Computed values

1. polar orthorhombic (Pca21) ZrO2 with Sn on 6.25% of the cation sites and uncompensated vacancies on 1.56% of the O sites, stress-free, one quasi-random Zr30Sn2O63 cell: LDA (remark: not checked against measurements) mean static dielectric constant at fixed strain 25.2, direction-averaged optical permittivity 5.60, static dielectric tensor component ε11 at fixed strain, with 1 along the long axis a 21.7, κ along b (static, fixed strain) 26.7, static dielectric tensor component ε33 at fixed strain, with 3 along the polar axis c 27.2
2. a-SiO2 surface, F surface density 4.1 nm⁻², reaction Si* + F* + H(Me2amd)(g) → Si(Me2amd)* + HF(g) (Me2amd = N,N'-dimethylacetamidinate) at a top Si atom (originally bonded to 3 O and 1 F), 1.45 nm² surface cell: ωB97M-V//r2SCAN+rVV10 (remark: not checked against measurements; a state may be metastable; one patch of a glass that a learned potential made) ligand-uptake reaction energy 0.43 eV